Simulation summary

* ZnBe<sub>2</sub>N<sub>2</sub> in P-3m1: r²SCAN bulk modulus B 213 GPa
* BaPt4CdB2 in I-42m: r²SCAN bulk modulus B 111 GPa
* Ca2Hg3CdO6 in P63/mcm: r²SCAN bulk modulus B 81 GPa
* Ba<sub>2</sub>SiS<sub>3</sub>F<sub>2</sub> in Pnma: r²SCAN+rVV10 bulk modulus B 50 GPa
* WNi<sub>8</sub>Sb in R-3m: r²SCAN bulk modulus B 214 GPa
* Co2Pt7 in P-31m: r²SCAN bulk modulus B 246 GPa
* GdMg<sub>3</sub>N<sub>3</sub> in P6<sub>3</sub>/mmc: r²SCAN bulk modulus B 127 GPa
* Ga<sub>3</sub>Ge<sub>2</sub>As<sub>3</sub> in I2<sub>1</sub>3: r²SCAN+rVV10 bulk modulus B 71 GPa
* Co<sub>3</sub>NiIr<sub>2</sub> in P-62m: r²SCAN bulk modulus B 264 GPa
* CaMnGeO<sub>4</sub> in P2<sub>1</sub>/c: r²SCAN+U bulk modulus B 107 GPa
* RhCdSn in Amm2: r²SCAN bulk modulus B 109 GPa
* CdCO<sub>2</sub>I<sub>2</sub> in P-1: r²SCAN+rVV10 bulk modulus B 14 GPa
* CuSeO<sub>4</sub> in P-1: r²SCAN+U+rVV10 bulk modulus B 52 GPa
* Sc<sub>4</sub>PbBi<sub>3</sub> in Pm-3m: r²SCAN+rVV10 bulk modulus B 65 GPa
* Sr<sub>3</sub>BeO<sub>4</sub> in R-3c: r²SCAN+rVV10 bulk modulus B 98 GPa
* BaAl<sub>3</sub>Si in P4/mmm: r²SCAN bulk modulus B 47 GPa
* BaB<sub>4</sub> in I4/mmm: r²SCAN+rVV10 bulk modulus B 80 GPa
* VW<sub>2</sub>ReO<sub>12</sub> in P-1: r²SCAN bulk modulus B 42 GPa
* Ti2Ru4SnSi in P4/mmm: r²SCAN bulk modulus B 244 GPa
* Nb<sub>7</sub>Mo<sub>2</sub>C<sub>8</sub> in C2/m: r²SCAN bulk modulus B 261 GPa
* Ti<sub>8</sub>Ru<sub>13</sub>Ge<sub>7</sub> in P-1: r²SCAN bulk modulus B 236 GPa
* Cs3Nb8O12 in I4mm: PBEsol bulk modulus B 92 GPa
* ilmenite-type CuVO<sub>3</sub> in R-3: r²SCAN+U bulk modulus B 168 GPa
* Ba10La2Cu3O6N6 in Immm: PBEsol bulk modulus B 75 GPa
* GaAl<sub>15</sub>C<sub>4</sub>O<sub>16</sub> in Pm: r²SCAN bulk modulus B 137 GPa
* Sc<sub>3</sub>Hf<sub>2</sub>N<sub>5</sub> in I4/mmm: r²SCAN bulk modulus B 243 GPa
* Tl<sub>9</sub>GaTi<sub>3</sub>O<sub>12</sub> in P1: r²SCAN bulk modulus B 17 GPa
* Ge5Si in Cmc21: r²SCAN bulk modulus B 76 GPa
* CaFe2P2 in I4/mmm: PBEsol bulk modulus B 112 GPa
* NaBa<sub>2</sub>Cr<sub>4</sub>P<sub>4</sub> in I4mm: r²SCAN+rVV10 bulk modulus B 52 GPa
* Zr3GaC2 in P63/mmc: r²SCAN bulk modulus B 155 GPa
* ZrCl<sub>3</sub> in C2/m: r²SCAN+rVV10 bulk modulus B 21 GPa